GeSSe in No. 156 / r2SCAN+rVV10 / calculated band gap: 0.3 eV
AlGa2ScN4 in No. 111, (001) in-plane biaxial strain of -1% / DFT-PBEsol / volume: 12 Å³ per atom
SnSi3Ge4 in No. 25, under biaxial strain of +2% in the (001) plane, other dimensions fixed / GFN1-xTB (tight binding) / lowest optical phonon at the zone centre (negative if imaginary): 53.77 cm⁻¹
WSSe, 2D form, biaxial in-plane strain ε = -0.5% / GLLB-SC / calculated smallest direct gap: 2.414 eV
Sn4NbSc in No. 97 / PET-OMat-S (machine-learned potential) / volume: 24 Å³ per atom
In2PAs in No. 216 / DFT-PBEsol / volume: 27 Å³ per atom
WTiO5 in No. 38, (001) in-plane biaxial strain of -3.6% / DFT-PBEsol / volume: 12 Å³ per atom
SbBN2 in No. 12, (100) in-plane biaxial strain of +1.2% / rVV10 / longest distance from Sb to its first shell of neighbours: 2.133 Å / strain normal to the (100) plane: -0.833 %
cotunnite-type SnCl2 in Pnma, +3% biaxial strain in the (100) plane / vdW-DF / energy relative to the unstrained cell: 4.807 meV/atom / mean in-plane stress, positive in tension: 0.824 GPa
Sn2RbCsBr6 in No. 123 / DFT-r2SCAN / lattice constant a: 5.830 Å / lattice constant c: 23.32 Å / density: 3.918 g/cm³ / mean distance to the nearest neighbour: 3.145 Å / shortest distance from Br to its first shell of neighbours: 2.889 Å / longest distance from Br to its first shell of neighbours: 2.942 Å
FePtPd6 in P4/mmm / SevenNet-l3i5 (machine-learned potential) / bulk modulus: 141 GPa
MoHfLi2O6 in No. 5, (010) in-plane biaxial strain of -1.6% / PBE0@PBE / calculated band gap: 5.1 eV